Relaxed structures from a DFT study of F on As's site in GaAs (F-43m)

They can include metastable forms and reference structures, such as a clean host or a free molecule. Learned potentials proposed many of the starting structures, and made any amorphous part.

A periodic cell (As107FGa108, charge +2), relaxed in HSE06:
216
Lattice="0 0 -17.0037 17.0042 0 0 0 -17.0043 0" pbc="T T T"
Ga 11.324 -17.001 -16.996
Ga 14.133 -14.13 -16.98
Ga 11.321 -11.333 -16.997
Ga 16.991 -11.312 -16.99
Ga 2.837 -8.509 -17.001
Ga 8.5 -8.499 -17.002
Ga 14.155 -8.513 -17
Ga 5.672 -5.677 -16.997
Ga 11.332 -5.672 -17.001
Ga 16.986 -5.728 -16.983
Ga 8.511 -2.842 -16.999
Ga 16.71 -16.716 -16.712
As 4.154 -1.427 -15.684
As 7.074 -15.598 -15.59
As 12.742 -15.583 -15.582
As 1.45 -15.549 -15.557
As 9.908 -12.758 -15.586
As 4.254 -12.75 -15.583
As 15.579 -12.737 -15.579
As 1.417 -9.915 -15.58
As 7.084 -9.917 -15.586
As 12.739 -9.922 -15.581
As 4.249 -7.088 -15.589
As 9.913 -7.081 -15.585
As 15.569 -7.115 -15.567
As 1.371 -4.278 -15.582
As 12.747 -4.257 -15.578
As 7.077 -4.248 -15.594
As 9.916 -1.418 -15.583
As 15.552 -1.455 -15.55
Ga 5.668 -14.176 -14.17
Ga 11.323 -14.165 -14.16
Ga 2.835 -11.33 -14.167
Ga 8.498 -11.336 -14.168
Ga 14.155 -11.327 -14.154
Ga 5.671 -8.502 -14.167
Ga 11.328 -8.499 -14.164
Ga 17.002 -8.513 -14.153
Ga 2.84 -5.677 -14.166
Ga 8.496 -5.667 -14.167
Ga 14.164 -5.676 -14.163
Ga 5.62 -2.838 -14.218
Ga 11.329 -2.836 -14.166
Ga 2.831 -0.029 -14.157
Ga 8.495 -0.006 -14.168
Ga 14.134 -16.986 -14.133
Ga 16.981 -14.132 -14.134
Ga 0.01 -2.842 -14.131
As 4.247 -15.598 -12.764
As 9.911 -15.592 -12.752
As 7.081 -12.757 -12.757
As 4.252 -9.917 -12.753
As 9.915 -9.92 -12.752
As 1.413 -7.083 -12.754
As 7.084 -7.085 -12.754
As 9.914 -4.251 -12.753
As 4.244 -4.248 -12.761
As 7.053 -1.426 -12.785
As 15.582 -15.583 -12.742
As 12.746 -12.754 -12.746
As 1.422 -12.741 -12.74
As 15.581 -9.922 -12.739
As 12.747 -7.085 -12.747
As 15.579 -4.257 -12.747
As 1.414 -1.418 -12.735
As 12.74 -1.424 -12.739
Ga 11.327 -17.001 -11.326
Ga 16.997 -17.001 -11.323
Ga 2.834 -14.178 -11.34
Ga 8.501 -14.169 -11.337
Ga 14.16 -14.165 -11.323
Ga 5.67 -11.336 -11.34
Ga 11.332 -11.333 -11.331
Ga 16.998 -11.333 -11.321
Ga 2.836 -8.499 -11.338
Ga 8.502 -8.502 -11.336
Ga 14.166 -8.499 -11.326
Ga 0 -5.672 -11.331
Ga 5.671 -5.667 -11.341
Ga 11.332 -5.667 -11.331
Ga 2.839 -2.842 -11.327
Ga 8.489 -2.834 -11.349
Ga 14.168 -2.836 -11.327
Ga 5.669 -0.006 -11.343
As 1.417 -15.587 -9.919
As 7.086 -15.592 -9.927
As 12.752 -15.592 -9.911
As 4.252 -12.758 -9.93
As 9.919 -12.755 -9.919
As 15.585 -12.757 -9.909
As 1.417 -9.911 -9.919
As 7.086 -9.92 -9.923
As 12.752 -9.92 -9.915
As 4.253 -7.081 -9.925
As 9.919 -7.086 -9.919
As 15.586 -7.081 -9.913
As 1.417 -4.254 -9.918
As 7.085 -4.251 -9.924
As 12.753 -4.251 -9.914
As 4.254 -1.418 -9.922
As 9.919 -1.426 -9.919
As 15.584 -1.418 -9.915
Ga 2.842 -17.001 -8.514
Ga 8.511 -17.001 -8.511
Ga 0 -14.177 -8.498
Ga 5.678 -14.165 -8.515
Ga 11.337 -14.168 -8.501
Ga 2.841 -11.333 -8.517
Ga 8.507 -11.333 -8.506
Ga 14.169 -11.335 -8.498
Ga 0 -8.498 -8.499
Ga 5.674 -8.499 -8.51
Ga 11.337 -8.501 -8.501
Ga 2.836 -5.672 -8.506
Ga 8.507 -5.667 -8.506
Ga 14.169 -5.665 -8.495
Ga 5.672 -2.836 -8.509
Ga 11.351 -2.833 -8.487
Ga 17.002 -2.841 -8.509
Ga 14.169 -0.005 -8.494
As 4.256 -15.583 -7.096
As 9.927 -15.592 -7.086
As 15.59 -15.596 -7.075
As 7.092 -12.754 -7.092
As 12.756 -12.755 -7.082
As 1.411 -12.74 -7.099
As 4.257 -9.922 -7.099
As 9.923 -9.92 -7.086
As 15.586 -9.915 -7.085
As 1.422 -7.082 -7.083
As 7.091 -7.085 -7.091
As 12.754 -7.083 -7.084
As 4.26 -4.257 -7.091
As 9.924 -4.251 -7.085
As 15.596 -4.247 -7.076
As 1.42 -1.416 -7.101
As 7.098 -1.425 -7.098
As 12.785 -1.425 -7.053
Ga 5.705 -16.986 -5.704
Ga 8.515 -14.165 -5.678
Ga 14.17 -14.175 -5.668
Ga 2.857 -14.13 -5.705
Ga -0.001 -11.329 -5.671
Ga 5.683 -11.327 -5.683
Ga 11.34 -11.335 -5.669
Ga 2.838 -8.514 -5.683
Ga 8.511 -8.499 -5.672
Ga 14.169 -8.5 -5.669
Ga 5.675 -5.676 -5.674
Ga 11.343 -5.665 -5.669
Ga 17 -5.675 -5.669
Ga 2.826 -2.841 -5.706
Ga 8.511 -2.836 -5.67
Ga 0.003 -0.027 -5.681
Ga 11.344 -0.005 -5.669
Ga 14.219 -2.837 -5.619
As 7.096 -15.583 -4.256
As 1.383 -15.546 -4.282
As 9.929 -12.757 -4.253
As 4.259 -12.737 -4.259
As 15.582 -12.748 -4.256
As 1.416 -9.915 -4.258
As 7.099 -9.922 -4.257
As 12.753 -9.915 -4.252
As 4.27 -7.115 -4.269
As 9.925 -7.081 -4.252
As 1.466 -4.277 -4.255
As 7.091 -4.257 -4.259
As 4.288 -1.455 -4.286
As 9.923 -1.418 -4.254
As 12.763 -15.596 -4.248
As 15.59 -7.086 -4.248
As 12.762 -4.247 -4.242
As 15.684 -1.426 -4.154
Ga 3.126 -16.716 -3.128
Ga 5.704 -14.132 -2.857
Ga 2.855 -5.728 -2.852
Ga 8.515 -17.001 -2.841
Ga 11.34 -14.177 -2.834
Ga 0.013 -14.112 -2.821
Ga 2.847 -11.312 -2.847
Ga 8.517 -11.333 -2.84
Ga 14.167 -11.329 -2.835
Ga -0.002 -8.508 -2.835
Ga 5.685 -8.513 -2.836
Ga 11.339 -8.498 -2.834
Ga 8.507 -5.672 -2.834
Ga 14.169 -5.675 -2.838
Ga 0.06 -2.969 -2.774
Ga 5.707 -2.842 -2.823
Ga 11.329 -2.841 -2.837
Ga 14.157 -0.027 -2.831
As 15.556 -15.546 -1.45
As 4.256 -4.278 -1.463
As 9.919 -15.587 -1.417
As 4.28 -15.549 -1.384
As 1.416 -12.708 -1.417
As 7.097 -12.741 -1.412
As 12.739 -12.74 -1.423
As 4.258 -9.915 -1.417
As 9.919 -9.911 -1.417
As 15.58 -9.915 -1.417
As 1.417 -7.098 -1.416
As 7.084 -7.083 -1.421
As 12.755 -7.082 -1.412
As 9.92 -4.254 -1.417
As 15.584 -4.277 -1.367
F 1.423 -2.216 -1.413
As 7.103 -1.418 -1.42
As 12.737 -1.416 -1.413
Ga 2.774 -2.968 -0.06
Ga 8.498 -14.178 0
Ga 2.82 -14.114 -0.014
Ga 5.671 -11.33 0.001
Ga 14.132 -2.841 -0.008
Ga 5.681 -0.029 -0.003

A periodic cell (As107FGa108, charge +1, net moment 1 μB), relaxed in HSE06:
216
Lattice="0 0 -17.0037 17.0042 0 0 0 -17.0043 0" pbc="T T T"
Ga 11.327 -16.999 -17.002
Ga 14.149 -14.138 -16.991
Ga 11.325 -11.335 -17.001
Ga 16.989 -5.722 -16.985
Ga 16.81 -16.76 -16.812
As 4.162 -1.424 -15.686
As 7.074 -15.597 -15.594
As 12.751 -15.584 -15.59
As 1.462 -15.544 -15.571
As 9.913 -12.759 -15.588
As 4.26 -12.74 -15.583
As 15.585 -12.739 -15.585
As 1.419 -9.917 -15.583
As 7.09 -9.914 -15.587
As 12.743 -9.922 -15.584
As 4.253 -7.087 -15.589
As 9.917 -7.077 -15.587
As 15.571 -7.112 -15.57
As 1.381 -4.291 -15.569
As 12.752 -4.25 -15.582
As 7.079 -4.245 -15.597
As 9.915 -1.416 -15.588
As 15.591 -1.442 -15.588
Ga 14.162 -16.99 -14.161
Ga 5.671 -14.172 -14.175
Ga 11.331 -14.168 -14.166
Ga 16.992 -14.141 -14.15
Ga 2.84 -11.328 -14.167
Ga 8.503 -11.336 -14.17
Ga 14.162 -11.33 -14.161
Ga 0 -8.513 -14.157
Ga 5.674 -8.501 -14.168
Ga 11.331 -8.497 -14.168
Ga 2.844 -5.684 -14.159
Ga 8.498 -5.661 -14.17
Ga 14.167 -5.672 -14.166
Ga 5.62 -2.831 -14.222
Ga 11.332 -2.831 -14.171
Ga 2.832 -0.025 -14.168
Ga 8.494 -0.001 -14.173
Ga 0.014 -2.839 -14.144
As 4.249 -15.596 -12.768
As 9.915 -15.591 -12.756
As 15.59 -15.584 -12.751
As 7.085 -12.755 -12.756
As 12.75 -12.755 -12.75
As 4.255 -9.913 -12.751
As 9.918 -9.918 -12.753
As 7.087 -7.08 -12.754
As 15.583 -4.251 -12.751
As 4.247 -4.246 -12.761
As 9.917 -4.246 -12.755
As 7.055 -1.423 -12.785
As 12.754 -1.418 -12.754
As 1.425 -12.743 -12.746
As 15.584 -9.922 -12.742
As 1.414 -7.087 -12.75
As 12.75 -7.082 -12.749
As 1.417 -1.416 -12.741
Ga -0.002 -17 -11.326
Ga 11.335 -17.001 -11.334
Ga 2.836 -14.179 -11.341
Ga 8.503 -14.169 -11.337
Ga 14.167 -14.168 -11.33
Ga -0.002 -11.335 -11.325
Ga 5.671 -11.336 -11.338
Ga 11.335 -11.333 -11.334
Ga 2.839 -8.498 -11.334
Ga 8.504 -8.5 -11.337
Ga 14.169 -8.497 -11.33
Ga 0.003 -5.665 -11.333
Ga 5.673 -5.661 -11.34
Ga 11.334 -5.663 -11.333
Ga 2.841 -2.837 -11.329
Ga 8.49 -2.829 -11.35
Ga 14.172 -2.831 -11.331
Ga 5.668 -0.003 -11.343
As 1.42 -15.587 -9.917
As 7.087 -15.591 -9.926
As 12.755 -15.591 -9.915
As 4.254 -12.758 -9.928
As 9.92 -12.753 -9.921
As 15.589 -12.758 -9.913
As 1.42 -9.912 -9.92
As 7.087 -9.918 -9.923
As 12.754 -9.918 -9.918
As 4.254 -7.076 -9.922
As 9.921 -7.083 -9.92
As 15.588 -7.077 -9.916
As 1.419 -4.248 -9.917
As 7.087 -4.245 -9.922
As 12.755 -4.246 -9.917
As 4.254 -1.415 -9.919
As 9.92 -1.42 -9.921
As 15.589 -1.416 -9.915
Ga 2.839 -17.002 -8.501
Ga 0.004 -14.173 -8.495
Ga 5.674 -14.171 -8.508
Ga 11.338 -14.169 -8.503
Ga 2.839 -11.336 -8.514
Ga 8.506 -11.334 -8.505
Ga 14.171 -11.335 -8.502
Ga 0.002 -8.496 -8.502
Ga 5.673 -8.497 -8.509
Ga 11.338 -8.5 -8.502
Ga 2.839 -5.663 -8.501
Ga 8.507 -5.663 -8.506
Ga 14.172 -5.66 -8.496
Ga 0.007 -2.829 -8.499
Ga 5.674 -2.83 -8.502
Ga 11.35 -2.829 -8.49
Ga 8.504 0 -8.503
Ga 14.174 -0.001 -8.494
As 4.254 -15.583 -7.088
As 9.926 -15.59 -7.087
As 15.594 -15.596 -7.075
As 7.091 -12.754 -7.091
As 12.756 -12.754 -7.085
As 1.419 -12.744 -7.094
As 4.258 -9.921 -7.099
As 9.923 -9.917 -7.087
As 15.588 -9.913 -7.09
As 1.424 -7.081 -7.084
As 7.091 -7.081 -7.091
As 12.755 -7.08 -7.086
As 4.257 -4.246 -7.085
As 9.923 -4.245 -7.086
As 15.598 -4.244 -7.077
As 1.422 -1.413 -7.082
As 7.081 -1.411 -7.082
As 12.785 -1.423 -7.056
Ga 0.022 -16.997 -5.656
Ga 5.661 -16.997 -5.659
Ga 2.849 -14.151 -5.682
Ga 8.509 -14.171 -5.674
Ga 14.175 -14.171 -5.671
Ga 0.002 -11.329 -5.678
Ga 5.679 -11.33 -5.678
Ga 11.339 -11.335 -5.671
Ga 2.84 -8.512 -5.681
Ga 8.51 -8.496 -5.672
Ga 14.17 -8.499 -5.673
Ga 0.001 -5.67 -5.668
Ga 5.675 -5.667 -5.674
Ga 11.342 -5.66 -5.671
Ga 2.856 -2.814 -5.671
Ga 8.503 -2.83 -5.672
Ga 11.344 -0.003 -5.668
Ga 14.223 -2.83 -5.62
As 1.426 -15.562 -4.26
As 7.088 -15.583 -4.254
As 12.767 -15.594 -4.25
As 9.928 -12.757 -4.254
As 4.259 -12.741 -4.259
As 15.582 -12.739 -4.26
As 1.419 -9.916 -4.258
As 7.099 -9.921 -4.257
As 12.752 -9.912 -4.255
As 4.27 -7.108 -4.269
As 9.923 -7.075 -4.253
As 15.591 -7.085 -4.252
As 1.466 -4.271 -4.258
As 7.085 -4.246 -4.256
As 9.92 -1.414 -4.254
As 12.763 -4.244 -4.246
As 4.223 -1.391 -4.224
As 15.686 -1.423 -4.162
Ga 0.027 -14.13 -2.862
Ga 5.671 -2.815 -2.855
Ga 2.786 -16.98 -2.789
Ga 8.502 -17.002 -2.838
Ga 5.681 -14.153 -2.848
Ga 11.341 -14.177 -2.836
Ga 2.844 -11.323 -2.843
Ga 8.515 -11.336 -2.837
Ga 14.168 -11.327 -2.839
Ga 0 -8.508 -2.838
Ga 5.683 -8.511 -2.838
Ga 11.336 -8.497 -2.837
Ga 2.852 -5.718 -2.85
Ga 8.502 -5.663 -2.837
Ga 14.164 -5.68 -2.841
Ga 0.053 -2.969 -2.776
Ga 11.33 -2.836 -2.839
Ga 14.168 -0.024 -2.834
As 15.569 -15.541 -1.463
As 4.261 -4.274 -1.464
As 4.256 -15.564 -1.427
As 9.917 -15.586 -1.42
As 1.42 -12.729 -1.421
As 7.093 -12.744 -1.419
As 12.745 -12.742 -1.425
As 4.259 -9.916 -1.419
As 9.92 -9.911 -1.419
As 15.584 -9.916 -1.419
As 1.418 -7.098 -1.417
As 7.085 -7.082 -1.423
As 12.752 -7.084 -1.413
As 15.576 -4.286 -1.377
As 9.918 -4.248 -1.418
As 7.082 -1.413 -1.423
As 12.742 -1.415 -1.417
F 1.351 -2.342 -1.333
Ga 5.655 -16.998 -0.023
Ga 8.495 -14.174 -0.003
Ga 2.861 -14.13 -0.026
Ga -0.001 -11.323 0.001
Ga 5.678 -11.329 -0.001
Ga 2.84 -8.509 0.001
Ga 8.504 -8.495 -0.001
Ga 14.158 -8.513 0.001
Ga 5.671 -5.672 0.001
Ga 11.334 -5.664 -0.001
Ga 2.78 -2.975 -0.047
Ga 8.5 -2.829 -0.006
Ga 14.146 -2.837 -0.012

A periodic cell (As107FGa108, charge +1, net moment 1 μB), relaxed in HSE06:
216
Lattice="0 0 -17.0037 17.0042 0 0 0 -17.0043 0" pbc="T T T"
Ga 2.878 -14.102 -16.96
Ga 5.691 -11.318 -16.999
Ga 2.841 -8.518 -16.997
Ga 8.524 -8.497 -17.001
Ga 14.155 -8.519 -17.002
Ga 5.691 -5.701 -16.994
Ga 16.989 -5.737 -16.989
Ga 14.227 -2.784 -16.991
As 15.812 -1.319 -15.81
As 4.149 -1.438 -15.689
As 7.068 -15.602 -15.589
As 12.776 -15.596 -15.6
As 1.443 -15.549 -15.616
As 9.921 -12.773 -15.586
As 4.286 -12.699 -15.552
As 15.591 -12.742 -15.587
As 1.419 -9.92 -15.577
As 7.11 -9.908 -15.578
As 12.742 -9.93 -15.582
As 4.26 -7.1 -15.578
As 9.934 -7.064 -15.586
As 15.568 -7.118 -15.566
As 7.082 -4.248 -15.592
As 12.786 -4.22 -15.596
As 9.923 -1.415 -15.59
As 1.377 -4.323 -15.549
Ga 14.291 -0.018 -14.291
Ga 2.814 -16.998 -14.204
Ga 0 -14.171 -14.189
Ga 5.673 -14.171 -14.166
Ga 11.346 -14.191 -14.173
Ga 8.511 -11.347 -14.167
Ga 14.166 -11.341 -14.167
Ga 5.681 -8.507 -14.158
Ga 11.335 -8.498 -14.17
Ga 17 -8.519 -14.156
Ga 8.505 -5.657 -14.167
Ga 14.169 -5.659 -14.171
Ga 5.612 -2.833 -14.227
Ga 11.353 -2.825 -14.176
Ga 16.988 -2.785 -14.228
Ga 8.494 -0.008 -14.177
Ga 2.839 -11.318 -14.147
Ga 2.844 -5.701 -14.147
As 4.249 -15.602 -12.77
As 9.92 -15.599 -12.756
As 15.603 -15.596 -12.774
As 1.424 -12.76 -12.758
As 12.754 -12.764 -12.752
As 9.923 -9.919 -12.751
As 12.755 -7.077 -12.753
As 4.246 -4.248 -12.756
As 9.928 -4.236 -12.755
As 15.598 -4.221 -12.783
As 1.419 -1.416 -12.771
As 7.054 -1.427 -12.785
As 12.817 -1.395 -12.815
As 7.093 -12.759 -12.745
As 4.26 -9.907 -12.728
As 15.584 -9.93 -12.739
As 1.413 -7.096 -12.737
As 7.093 -7.075 -12.746
Ga -0.001 -5.645 -11.352
Ga 14.174 -2.824 -11.355
Ga 11.361 -0.011 -11.363
Ga 2.834 -14.187 -11.345
Ga 8.507 -14.182 -11.332
Ga 14.173 -14.191 -11.348
Ga 0 -11.355 -11.335
Ga 5.671 -11.347 -11.327
Ga 11.337 -11.342 -11.338
Ga 2.837 -8.497 -11.315
Ga 8.504 -8.504 -11.335
Ga 14.169 -8.497 -11.336
Ga 5.671 -5.657 -11.333
Ga 11.334 -5.662 -11.336
Ga 2.829 -2.826 -11.342
Ga 8.49 -2.829 -11.348
Ga 0.006 -0.004 -11.346
Ga 5.661 -0.008 -11.345
As 1.418 -15.594 -9.918
As 7.082 -15.599 -9.918
As 12.758 -15.6 -9.918
As 4.253 -12.772 -9.918
As 9.92 -12.757 -9.918
As 15.588 -12.773 -9.918
As 1.419 -9.93 -9.919
As 7.087 -9.919 -9.915
As 12.753 -9.919 -9.921
As 4.252 -7.064 -9.904
As 9.92 -7.08 -9.918
As 15.588 -7.065 -9.931
As 1.418 -4.24 -9.918
As 7.083 -4.236 -9.91
As 12.756 -4.236 -9.927
As 4.248 -1.415 -9.915
As 9.919 -1.412 -9.919
As 15.592 -1.415 -9.921
Ga -0.001 -14.186 -8.494
Ga 5.665 -14.191 -8.492
Ga 11.331 -14.183 -8.507
Ga 2.833 -11.354 -8.506
Ga 8.5 -11.342 -8.501
Ga 14.166 -11.347 -8.512
Ga 5.668 -8.498 -8.503
Ga 11.333 -8.503 -8.505
Ga 17 -8.499 -8.525
Ga 8.502 -5.662 -8.504
Ga 14.166 -5.656 -8.506
Ga 2.832 -5.644 -8.487
Ga 0.003 -2.826 -8.496
Ga 5.662 -2.825 -8.485
Ga 11.345 -2.828 -8.493
Ga 2.827 -0.004 -8.493
Ga 8.475 -0.011 -8.477
Ga 14.177 -0.007 -8.494
As 4.238 -15.596 -7.062
As 9.92 -15.6 -7.08
As 15.592 -15.601 -7.065
As 1.414 -12.76 -7.079
As 7.086 -12.764 -7.084
As 12.747 -12.759 -7.091
As 4.256 -9.93 -7.096
As 9.917 -9.919 -7.085
As 15.58 -9.909 -7.107
As 1.422 -7.097 -7.099
As 7.085 -7.077 -7.084
As 12.747 -7.075 -7.091
As 4.242 -4.22 -7.053
As 9.911 -4.236 -7.082
As 15.593 -4.248 -7.08
As 1.417 -1.415 -7.065
As 12.785 -1.427 -7.053
As 7.023 -1.395 -7.022
Ga 2.834 -14.17 -5.652
Ga 8.49 -14.191 -5.666
Ga 14.166 -14.17 -5.673
Ga 5.672 -11.341 -5.673
Ga 11.326 -11.347 -5.672
Ga 16.999 -11.319 -5.692
Ga 2.836 -8.519 -5.684
Ga 8.502 -8.497 -5.67
Ga 14.156 -8.507 -5.682
Ga 5.667 -5.659 -5.669
Ga 11.332 -5.656 -5.673
Ga 16.993 -5.7 -5.692
Ga 8.484 -2.824 -5.664
Ga 11.344 -0.007 -5.662
Ga 0.02 -16.997 -5.633
Ga 2.847 -2.784 -5.611
Ga 14.225 -2.832 -5.613
Ga 5.547 -0.018 -5.548
As 9.92 -12.773 -4.251
As 15.558 -12.702 -4.28
As 1.418 -9.921 -4.258
As 7.099 -9.93 -4.254
As 12.732 -9.909 -4.259
As 4.273 -7.118 -4.271
As 9.908 -7.065 -4.251
As 15.579 -7.1 -4.259
As 1.46 -4.323 -4.287
As 1.399 -15.553 -4.218
As 7.064 -15.596 -4.235
As 12.774 -15.601 -4.247
As 4.251 -12.742 -4.248
As 7.055 -4.221 -4.241
As 12.758 -4.248 -4.245
As 9.917 -1.415 -4.246
As 15.69 -1.439 -4.148
As 4.029 -1.319 -4.026
Ga 16.962 -14.108 -2.877
Ga 5.611 -2.785 -2.85
Ga 14.206 -16.997 -2.814
Ga 5.649 -14.172 -2.834
Ga 11.345 -14.186 -2.835
Ga 8.503 -11.355 -2.834
Ga 2.829 -11.334 -2.83
Ga 14.147 -11.319 -2.84
Ga 5.683 -8.519 -2.838
Ga 11.313 -8.499 -2.839
Ga 16.996 -8.517 -2.843
Ga 2.849 -5.737 -2.85
Ga 14.147 -5.7 -2.846
Ga 8.486 -5.645 -2.835
Ga 0.027 -3.064 -2.807
Ga 11.342 -2.826 -2.831
Ga 8.493 -0.004 -2.828
Ga 2.419 -16.917 -2.415
As 4.289 -4.323 -1.458
As 9.921 -15.594 -1.416
As 15.621 -15.553 -1.435
As 4.222 -15.55 -1.391
As 7.08 -12.76 -1.411
As 12.76 -12.76 -1.42
As 1.419 -12.747 -1.415
As 4.261 -9.92 -1.416
As 9.919 -9.931 -1.416
As 15.58 -9.921 -1.416
As 1.418 -7.115 -1.417
As 7.101 -7.096 -1.421
As 12.739 -7.097 -1.412
As 15.551 -4.323 -1.374
As 9.92 -4.24 -1.416
F 1.42 -2.587 -1.415
As 7.067 -1.416 -1.415
As 12.773 -1.415 -1.417
Ga 0.419 -16.917 -0.415
Ga 5.634 -16.998 -0.02
Ga 8.493 -14.187 0
Ga 14.187 -14.17 -0.001
Ga 11.333 -11.354 -0.002
Ga 0.004 -11.334 -0.006
Ga 11.351 -5.644 -0.002
Ga 2.808 -3.066 -0.026
Ga 8.496 -2.826 -0.005
Ga 11.345 -0.004 -0.007
